DFT results

| compound | space group | case | theory | remark | result |
|---|---|---|---|---|---|
| In3SbTe2 | Immm | - | r²SCAN | - | plasma energy 5.7 eV; root mean square Fermi speed 1.15 ×10⁶ m/s; states of both spins at Fermi level 0.28 per eV per atom; electron phonon coupling lambda 0.44; transport electron phonon coupling 0.49; phonon energy below which half of the transport coupling lies 10 meV |
| KAlSi3O8 | P-1 | hole-type charge carriers | HSE06+SOC | The holes are so heavy that they may hop rather than move in bands, which the calculation assumes | Seebeck coefficient at 900 K (doping 1e+18 per cm³) 793 μV/K; Seebeck coefficient at 900 K (doping 1e+19 per cm³) 594 μV/K; Seebeck coefficient at 900 K (doping 1e+20 per cm³) 396 μV/K; Seebeck coefficient at 900 K (doping 1e+21 per cm³) 195 μV/K |